Zr5NO2, (110) film, about 10 Å thick (on the ordered crystal's own axes), with Se for the outermost O
functional: HSE06
calculated Eg: 0.00 eV

rock-salt cadmium selenide, lithium on the cadmium site, 1 in 16
functional: vdW-DF
remark: doubtful: it includes the strain energy of another functional's geometry
substitution energy E_sub: -0.72 eV

InGa7P5As3 (Pm, no. 6), neutral gallium vacancy defect (site 6 of 7), 32-atom cell
functional: r2SCAN
average outward movement of the atoms coordinating the defect site: -0.007 Å
maximum atomic displacement in the host lattice: 0.086 Å

Ba2Zn7Al (P-4m2, no. 115), gold on the zinc site (site 4 of 5), 14.3% Au
functional: r2SCAN
density of electronic states g(E) within roughly 0.4 eV on either side of the Fermi level: 0.552 states/eV per atom

CaLa4Te5 (I4/mmm, no. 139), (1 0 0) surface plane, 9.0 Å film
functional: HISS
workfunction: 2.78 eV

α-quartz SiO2 (P3221), (0001) surface, 5.5 Å film
functional: r2SCAN
average nearest-neighbor distance: 1.567 Å
extent of the slab's atomic coordinates along the surface normal: 4.516 Å
smallest interatomic separation: 1.514 Å

NiCu2Si (I-4m2, no. 119), neutral copper-on-nickel antisite defect, 32-atom cell, from the pure elements
functional: r²SCAN+rVV10
formation energy: 0.52 eV

SnGe10Si (Cm), neutral Ge vacancy (site 4 of 10), 36-atom cell, from the pure elements
functional: SevenNet-0 (machine-learned potential)
formation energy: 1.14 eV

Cd5S3SeTe (Imm2, no. 44), (0 1 0) surface plane, 8.5 Å film
functional: HSE06
EA: 3.95 eV

GdAu2Si2 (I4/mmm, no. 139)
functional: r2SCAN
density of electronic states g(E) within roughly 0.2 eV on either side of the Fermi level: 0.246 states/eV per atom
near-EF spin polarization: -4.81 %
maximum local spin moment: 7.094 Bohr magnetons

Ta4CN (C2/m), (010) surface, 7.7 Å film
functional: HSE06
remark: doubtful: it includes the strain energy of another functional's geometry
surface energy σ: 3.46 J m⁻²

CrRh2Sn (P4/mmm, no. 123), ruthenium on the rhodium site, 1 in 16
functional: N12
remark: doubtful: it includes the strain energy of another functional's geometry
substitution energy E_sub: 0.57 eV

KLiS (P4/nmm, no. 129), (1 0 0) surface plane, 17.1 Å film
functional: TM
E_vac − E_VBM: 4.14 eV

Zn2InAl3O8 (P1, no. 1), gallium on the aluminum site (site 3 of 3), 1 in 6
functional: PBEsol
unit cell dimension a: 3.163 Å
cell length b: 5.524 Å
unit-cell parameter c: 8.695 Å
average distance from the dopant site to its 5 nearest neighbors: 1.913 Å
relative change in mean atomic volume: 1.179 %

Ta2WCu (P4/mmm, no. 123), (1 1 0) surface plane, 9.2 Å film
functional: PBEsol
workfunction: 4.85 eV

Y8AsP3Te4 (R-3m, no. 166)
functional: r2SCAN
unit cell dimension a: 8.284 Å
unit-cell parameter c: 21.18 Å

HfNi7As2 (I4/mmm, no. 139), (1 0 0) surface plane, 3.7 Å film
functional: LDA
remark: doubtful: it includes the strain energy of another functional's geometry
surface energy σ: 2.27 J m⁻²

BaSbAsO6 (P312, no. 149)
functional: MACE-MPA-0 (machine-learned potential)
remark: without LO-TO splitting
highest-frequency Γ mode without LO–TO splitting: 673 cm-1

RbLi2F3 (I4/mmm, no. 139), (1 0 0) surface plane, 7.7 Å film
functional: HISS
calculated Eg: 8.48 eV

Ba2Zr3O8 (C2/m, no. 12), neutral lithium at an interstitial site, 26-atom cell, from the pure elements
functional: r2SCAN
formation energy: 1.08 eV

Hf2MoZn2 (Cmmm, no. 65)
functional: PET-MAD-S 1.6 (machine-learned potential)
lowest ω_opt(Γ) (< 0 if imaginary): 51.25 cm-1

In3GaO6 (R-3), Mg substituting for Ga (site 1 of 2), 1 in 4
functional: LDA
net spin magnetic moment per cell: 0.999 Bohr magnetons
maximum local spin moment: 0.060 Bohr magnetons

Ta3V7Ge6 (P-62m, no. 189), neutral vanadium vacancy defect (8-fold site), 32-atom cell, from the pure elements
functional: PBEsol
formation energy: 1.84 eV

URhAl (P-62m), Ag substituting for Rh (next to 6 Al and 3 U), 1 in 9
functional: MACE-MPA-0 (machine-learned potential)
substitution energy E_sub: 2.35 eV

Au7AgIn2Sb2 (C2/m, no. 12), germanium on the antimony site, 1 in 4
functional: r2SCAN
density of electronic states g(E) within roughly 0.4 eV on either side of the Fermi level: 0.386 states/eV per atom

Bi2Te3-type indium(III) telluride (R-3m, no. 166), antimony on the indium site, 1 in 14
functional: r²SCAN+D3(BJ)
remark: doubtful: the cells may differ in a second way, such as a distortion that only some of them made, so their differences needn't come from the stated change
substitution energy E_sub: 0.24 eV

ditungsten boride (W2B) (I4/mcm, no. 140), iron on the tungsten site, 25% Fe
functional: BEEF-vdW
density of electronic states g(E) within roughly 0.4 eV on either side of the Fermi level: 0.610 states/eV per atom
near-EF spin polarization: -26.28 %
net spin magnetic moment per cell: 1.191 Bohr magnetons
maximum local spin moment: 1.290 Bohr magnetons

Co3GaC (Pm-3m), Al substituting for Ga, 1 in 7
functional: PBEsol
substitution energy E_sub: -0.58 eV

LaRhPdGa2 (P4/nmm), (100) surface, 4.3 Å film
functional: HSE06
workfunction: 2.67 eV

AgCd2BSe4 (I-4, no. 82)
functional: revTPSS
calculated Eg: 0.65 eV

InGeO3 (P-31m), Al substituting for Ge, 1 in 6
functional: LDA
remark: doubtful: the moment doesn't fit the electron count, so bands are partly filled on this k-mesh
net spin magnetic moment per cell: 0.853 Bohr magnetons
maximum local spin moment: 0.240 Bohr magnetons

AgCu2GaS4 (Pmn2_1, no. 31), (0 1 0) surface plane, 12.7 Å film
functional: r2SCAN
average nearest-neighbor distance: 2.256 Å
extent of the slab's atomic coordinates along the surface normal: 10.74 Å
smallest interatomic separation: 2.189 Å